| Formula | Space group | Case | Theory | Remark | Result |
|---|---|---|---|---|---|
| adsorbate-free W(110) against non-crystalline Si₃N₄ with 4.3 NH₂ and 4.3 NH per square nanometre | - | initial uptake of MoOF4 after the inhibitor aniline (100 Pa; a full layer wherever it stays), precursor pressure at the surface 10 Pa | transition-state theory on rev-vdW-DF2//r2SCAN+rVV10 (no better than guessing on published processes) | this method missed its lab check on sticking probabilities; first steps on ideal surfaces, not a film's selectivity; one patch of a glass that a learned potential made; the slab has a lower form; this approach missed its lab check on selectivity; uptake on W(110) may be too high | log10 of the uptake rate on W(110) over that on Si3N4 (250 °C) 0.0; log10 of the uptake rate on W(110) over that on Si3N4 (400 °C) 0.1; log10 of the uptake rate on W(110) over that on Si3N4 (550 °C) 0.2 |
| transition state of the gas-phase reaction Ru(cyclo[CHCHCHCHN])(EtCp) + Si(OH)4 → Ru(OSi(OH)3)(EtCp) + cyclo[CHCHCHCHNH] | - | singlet path; second reactant: a molecular model of a silanol, in a model with no Si-H; surface modeled: silica | ωB97X-D3(BJ) | - | Ru-N distance (breaking bond) 2.86 Å; Ru-N Mayer bond order (breaking bond) 0.05; H-O distance (breaking bond) 1.25 Å; H-O Mayer bond order (breaking bond) 0.39; Ru-O distance (forming bond) 2.22 Å; Ru-O Mayer bond order (forming bond) 0.31 |
| SiH₃I* -> SiH₂I* + H* on δ-Ni₂Si(100) with Ni termination, in the b < a < c setting | - | - | harmonic transition-state theory on RPBE//rev-vdW-DF2 | a pose with a barely broken bond is lower; it probably has a faster way to split | log10 of the backward rate constant in s⁻¹ (300 °C, per site at unit coverages) 10.5 |
| perovskite LaAlO3 | - | (001) film at +2% biaxial strain, space group Imma | HSE06 on r2SCAN+rVV10 geometries | not checked against measurements | calculated band gap 4.9 eV |
| reaction TiCpCl3* + Si* → TiCpCl2* + SiCl* on Si-terminated C54-TiSi2(111) | - | - | harmonic transition-state theory on rev-vdW-DF2 | this method missed its lab check on barriers; the surface itself rearranges; the barrier may be too low, as DFT didn't follow the whole path; DFT didn't follow the whole path; the saddle is mainly another motion than the bond's breaking | log10 of the forward rate constant in s⁻¹ (200 °C, per site at unit coverages) 6.4; log10 of the forward rate constant in s⁻¹ (300 °C, per site at unit coverages) 7.3; log10 of the forward rate constant in s⁻¹ (400 °C, per site at unit coverages) 7.9; log10 of the backward rate constant in s⁻¹ (300 °C, per site at unit coverages) 4.6 |
| CH₃C(CH₂)NH₂_ads on copper (111) | - | - | detailed balance with unit sticking on r2SCAN+rVV10//rev-vdW-DF2 | the same calculation in rev-vdW-DF2 missed its lab check on binding energies | log10 of the desorption rate constant in s⁻¹ (200 °C) 5.7; log10 of the desorption rate constant in s⁻¹ (300 °C) 7.5; log10 of the desorption rate constant in s⁻¹ (400 °C) 8.8 |
| dissociative electron attachment to gas-phase Ti(CF₃)Cl₃ forming CF₃⁻ and TiCl₃ | - | - | PBE0-D3(BJ)//ωB97X-D3(BJ) | not checked against measurements | thermochemical threshold energy at 0 K 0.35 eV |
| amorphous oxide of In and Ga in the atomic ratio 1:5 | - | Ga atom (bonded to 6 O; 3.36 Å from the defect) at an O vacancy holding two H (charge +2; as one H on metal and a hydroxyl; the missing O was bonded to 1 In and 3 Ga; nearest metals Ga at 1.9 Å, Ga at 2.2 Å, Ga at 2.3 Å, In at 2.5 Å and Ga at 3.6 Å) | DFT-r2SCAN | such values missed their lab check; a learned potential made the glass | quadrupole coupling C_Q of ⁷¹Ga 14.5 MHz; field-gradient asymmetry η 0.67 |
| H₃O⁺-assisted hydrolysis of TaO(OH)₂–OTaO(OH)₂ (a cluster mimicking Ta₂O₅) at the Ta–O bond in water | - | 2 additional explicit water molecules, 1 M etchant, hydrolysis | PBE0-D3(BJ)/SMD//B3LYP-D4 | this method missed its lab check; includes the metal's uptake of water; the metal may hold too few waters; forms with a further bridge, which can be much lower, were left out | Gibbs energy of the reactant complex relative to the separated reactants (25 °C) -49.1 kJ/mol; Gibbs energy of the transition state relative to the separated reactants (Ta-O breaks, 25 °C) 12.4 kJ/mol; Gibbs energy of the product complex relative to the separated reactants (25 °C) -17.1 kJ/mol |
| Sc-doped wurtzite AlN with Sc on 41.7% of cation sites | - | ε = +2% (biaxial), (0001) film, Al₂₈Sc₂₀N₄₈ SQS supercell, collective wurtzite-to-wurtzite inversion via the layered-hexagonal geometry | HSE06 on r2SCAN+rVV10 geometries | not checked against measurements | switching barrier 66.9 meV per formula unit |
| gas-phase reaction ZrCl4 + H2S → ZrCl3(SH) + HCl | - | - | ωB97M-V//PBE0-D3(BJ) | not checked against measurements | reaction enthalpy at 298 K 66.7 kJ/mol; Gibbs energy of reaction at 298 K and 1 bar 61 kJ/mol; Gibbs energy of reaction at 500 K and 1 bar 57 kJ/mol; Gibbs energy of reaction at 700 K and 1 bar 54 kJ/mol |
| clean Co(0001) surface | - | surface Co atom (bonded to 9 Co, and to Cl of the adsorbate; 0.1 Å above the adsorbate-free surface's top heavy atom; one of 7 alike) beside the adsorbed product of the step MoCl4* → MoCl3* + Cl* (earlier: MoCl5 dissociates at its bond to Cl), coverage = 1.19/nm2 | r2SCAN+rVV10 | the product may have lower forms | shortest bond length Co-Co 2.41 Å; longest bond length Co-Co 2.52 Å; bond length Co-Cl (to the adsorbate) 2.35 Å |
| diamond cubic silicon | - | Ga-C pair (Ga_Si–Cᵢ), charge 0, spin 1/2, about C2v symmetry, nucleus: Si with 1 C at 1.82 Å and 3 Si at 2.33 to 2.46 Å, 1.82 Å from the atom with the most spin, mean of 2 alike | DFT-HSE06 | the isotropic part lacks core polarization | principal ²⁹Si hyperfine value (smallest in size) 31.9 MHz; principal ²⁹Si hyperfine value (middle in size) 33.3 MHz; principal ²⁹Si hyperfine value (largest in size) 34.3 MHz |
| clean bixbyite In₂O₃(111) | - | reaction In(CF3COO)3* + 3 H* (on O) → In vacancy holding 3 H + In(CF3COO)3(g) at a top In atom (originally bonded to 5 O), in-plane supercell area: 1.78 nm2 | ωB97M-V//r2SCAN+rVV10 | not checked against measurements; a state may be metastable | desorption energy of the etch product 4.99 eV |
| monoclinic HfO2 | P21/c | Mg on Hf's site next to a vacancy of O, charge -2, on the O site with 4 Hf at 2.14 to 2.25 Å, atom: O with 2 Hf at 1.99 to 2.07 Å and 1 Mg at 2.02 Å, 2.0 Å from the defect | HSE06 ΔSCF on r2SCAN geometries | such values missed their lab check | core-level O 1s binding-energy shift (relative to the same site in the perfect crystal) -0.97 eV; core-level O 1s binding-energy shift (relative to the mean over O's sites in the perfect crystal) -1.22 eV |
| the reaction CHCHCO* → C2H2* + CO* on Rh(211) | - | - | rev-vdW-DF2 | not checked against measurements | reaction energy (each species adsorbed separately) -1.02 eV |
| amorphous multicomponent oxide with In, Ga and Zn cations in a mole ratio of 5:1:3 | - | In atom (neighbours O at 2.05, 2.12 and 2.16 Å; H at 1.71 and 2.39 Å; nearest metal Zn at 2.99 Å; 1.71 Å from the defect) at an O vacancy holding two H (charge 0; as two H on metals; the missing O was bonded to 3 In and 1 Ga; nearest metals Ga at 1.9 Å, In at 2.3 Å, In at 2.3 Å, In at 2.4 Å and In at 3.5 Å) | LAK on r2SCAN geometries | such values missed their lab check, which had only other elements; a learned potential made the glass | quadrupole coupling C_Q of ¹¹⁵In -437 MHz; field-gradient asymmetry η 0.65 |
| 4H-silicon carbide | - | Si-site Gd (Gd_Si), 2a site, 4-fold coordinated by C, average neighbour distance 1.88 Å, at the chemical potentials giving the lowest formation energy, μ_Gd = -1.19 eV and μ_Si = -0.59 eV referenced to the elements | r2SCAN with HSE06 band edges | not converged with the cell's size; the guest's 4f shell is frozen; not checked against measurements | formation energy with Fermi level at valence band top (charge +1) 4.57 eV; formation energy with Fermi level at valence band top (charge 0) 5.08 eV; formation energy with Fermi level at valence band top (charge -1) 6.09 eV; formation energy with Fermi level in mid gap 4.52 eV |
| bimolecular gas-phase addition step SiH₄ + RuO₄ → RuO₂(SiH₃O)(OH) | - | - | transition-state theory with Eckart tunneling on ωB97M-V//ωB97X-D3(BJ) | not checked against measurements; may be far slower at low pressure | log10 of the reaction probability per collision (100 °C, high-pressure limit) -7.9; log10 of the reaction probability per collision (200 °C, high-pressure limit) -6.9; log10 of the reaction probability per collision (300 °C, high-pressure limit) -6.2; log10 of the reaction probability per collision (400 °C, high-pressure limit) -5.7 |
| the gas-phase dissociation Ir(CO)(CNMe)⁺ → Ir(CNMe)⁺ + CO | - | CNMe: methyl isocyanide | ωB97M-V//ωB97X-D3(BJ) | not checked against measurements; a ground state's spin is unsure; the ion may have a lower form | dissociation energy at 0 K 1.86 eV |
| zinc blende gallium(III) arsenide | - | Ga-site Na (Na_Ga), q = -2, defect density 1×10²⁰ cm⁻³, without phonon-carrier scattering | PBEsol (partly with r2SCAN force constants) + T-matrix and Boltzmann transport | the same calculation in r2SCAN missed its lab check on dopants that give free carriers; the defect's scattering is probably a little low; rough, as an atom is too loosely held to be harmonic | lattice thermal conductivity at 300 K (free paths limited by boundaries to 20 nm) 4.53 W/(m K); lattice thermal conductivity at 300 K (free paths limited by boundaries to 100 nm) 7.87 W/(m K); lattice thermal conductivity at 300 K (free paths limited by boundaries to 1000 nm) 11.5 W/(m K) |
| SiO₂ film on the Si(001) substrate in model 2 | - | O atom (bonded to 3 Si at 1.77 to 1.80 Å; 1.8 Å from the defect's centre; 0.1 Å into the amorphous SiO2 from the interface) at a Si dangling bond (backed by three O) (charge +1; 1.5 Å into the amorphous SiO2 from the interface) in a stack | DFT-HSE06 | one small model of the interface | intrinsic-atomic-orbital (IAO) charge of O (ground state) -0.84 e |
| L12 scandium trialuminide | #221 | - | RPBE | not checked against measurements | squared Drude plasma energy 32.0 eV² |
| Ru(0001) with 4.0×10¹⁴ F/cm² on its terrace | - | etch step *RuF3 + *F → RuF4(g) (the Ru is an adatom, and takes F from the terrace), in-plane supercell area: 1.01 nm2 | rev-vdW-DF2//r2SCAN+rVV10 | not checked against measurements; the open-shell product is less sure | reaction energy (to the separated products) 4.40 eV |